amorphous SiO2 with 4.1 OH per nm², reaction Ru(tmm)(CO)3 → Ru(tmm)(CO)2* + CO (Ru(tmm)(CO)3 = tricarbonyl(trimethylenemethane)ruthenium) at a full inhibitor layer of (3-aminopropyl)triethoxysilane (bound by APTES + H* → SiC7H18NO2* + C2H6O; 1.4 per nm²), less one molecule per cell,, 1.45 nm² cell by ωB97M-V//r2SCAN+rVV10 (remark: not checked against measurements; one patch of a glass that a learned potential made; the slab has a lower form) -> transition-state level, with the zero of energy at the separated reactants 0.96 eV, activation energy from the adsorbed state 1.76 eV, shift of the transition-state energy by the inhibitor, inhibited less uninhibited surface, each at its best site 0.12 eV, ΔE_rxn (separated reactants → adsorbed products) 0.47 eV, E(separated products) − E(separated reactants) 0.80 eV